First-principles data

2×1-reconstructed clean Ge(001), reaction NH3(g) → NH2* + H* (dissociative adsorption) at neighbouring atoms of two dimers in one row (bare Ge and bare Ge), 2.56 nm² cell; r²SCAN+rVV10 (remark: not checked against measurements); E_ads of the unreacted molecule (negative = bound) -1.23 eV; E_rxn (product vs. separated reactants) -0.82 eV
bromine-passivated silicon (001) surface with 2×1 periodicity, reaction H(g) + Br* → HBr(g) (abstraction by a radical) at a surface Si atom, 2.36 nm² cell; HSE06-D3(BJ)//r²SCAN+rVV10 with a ωB97M-V cluster correction (remark: not checked against measurements); E_ads of the unreacted molecule (negative = bound) 0.00 eV; reaction energy ΔE, separated reactants → separated products -0.23 eV; pre-desorption reaction energy, from separated reactants to adsorbed products -0.54 eV; energy of desorption of the gaseous product 0.31 eV